PBE+D4 predicts that the (001) surface of orthorhombic InS (Pnnm) (7.9 Å film) has an EA of 4.21 eV.

DFT (PBE) gives a (112̄0)-oriented ordered Sn₀.₅Ge₀.₅ surface (R3̄m, rhombohedral) (6.6 Å layer with hydrogen surface passivation) an EA of 3.96 eV.

vdW-DF gives a (110)-oriented B1 magnesium selenide surface (thickness t = 11.7 Å) an EA of 3.87 eV.

WC predicts that a (010)-oriented SnPbSTe surface (Cm, monoclinic) (thickness t = 8.8 Å) has an EA of 3.66 eV.

PBE+D3(BJ) predicts that a 2D sheet of ordered In₀.₅Ga₀.₅Se (C2/m, monoclinic) (3L) has an EA of 4.31 eV.

DFT (r2SCAN) predicts that a 2D sheet of tetradymite-type Bi₂SeTe₂ (R3̄m, rhombohedral) (3L) has an EA of 4.58 eV.

r2SCAN+D3(BJ) gives a 2D sheet of HfSSe (C2/m, monoclinic) (2L) an EA of 5.11 eV.

HSE03 predicts that a (001)-oriented rutile hafnium(IV) oxide surface (P4₂/mnm, tetragonal) (thickness t = 6.4 Å) has an EA of 2.04 eV. In experiments on HfO2 (phase not stated), the electron affinity is 2.7 eV.